| Formula | Space group | Functional | Atomic volume [Å³ per atom] |
|---|---|---|---|
| RhCu$_3$Al$_4$ | Im$\bar{3}$m | r2SCAN | 13.0 |